Simulation summary

According to optB88-vdW, tetragonal Pt2Pd3Cu(1 1 0) (P4/mmm, No. 123) (7.8 Å film) has a density of states within about 0.2 eV of the Fermi level of 1.464 states/eV per atom. At the DFT-LDA level, the (010) surface of ZrMoN2 (Pnma) (7.6 Å film) shows a density of states within about 0.2 eV of the Fermi level of 0.438 states/eV per atom. According to DFT (PBEsol), the (110) surface of Ti3TaCoAl5 (P4mm) (4.0 Å film) (remark: doubtful) has a density of states within about 0.2 eV of the Fermi level of 0.626 states/eV per atom, a spin polarisation near the Fermi level of -20.45 % and a largest spin moment on one atom of 0.678 μB. According to r²SCAN+SOC, tetragonal TaMo3 (P4/nmm, No. 129) has a density of states within about 0.2 eV of the Fermi level of 0.383 states/eV per atom. At the hybrid DFT (HSE06) level, tetragonal VRh (P4/mmm, No. 123) shows a density of states within about 0.2 eV of the Fermi level of 0.800 states/eV per atom and a mean Fermi velocity of 5.802 10⁵ m/s. At the r²SCAN+SOC level, hexagonal NbCu2(10-10) (P6_3/mmc, No. 194) (4.2 Å film) shows a density of states within about 0.2 eV of the Fermi level of 0.625 states/eV per atom. According to DFT (r2SCAN), orthorhombic Fe2Pd6Au(0 0 1) (Fmmm, No. 69) (11.7 Å film) has a density of states within about 0.2 eV of the Fermi level of 0.604 states/eV per atom, a spin polarisation near the Fermi level of -59.50 % and a largest spin moment on one atom of 3.660 μB. At the DFT (PBEsol) level, the (111) surface of WRh3 (Pm-3m) (11.0 Å film) shows a density of states within about 0.2 eV of the Fermi level of 0.752 states/eV per atom. At the DFT-LDA level, Hf2AlC MAX phase(11-20) (P6_3/mmc, No. 194) (8.1 Å film) shows a density of states within about 0.2 eV of the Fermi level of 0.692 states/eV per atom. According to DFT (PBEsol), a thin film exposing the (0001) face of TaCo2Ni (about 12 Å thick (on the ordered crystal's own axes), with Ru for the outermost Co) has a density of states within about 0.2 eV of the Fermi level of 1.108 states/eV per atom. At the r²SCAN+SOC level, orthorhombic iridium monoboride(1 0 0) (Cmcm, No. 63) (6.0 Å film) shows a density of states within about 0.2 eV of the Fermi level of 0.398 states/eV per atom. According to DFT-LDA, tetragonal Ti2NbCo(1 1 0) (P4/mmm, No. 123) (6.4 Å film) has a density of states within about 0.2 eV of the Fermi level of 1.398 states/eV per atom.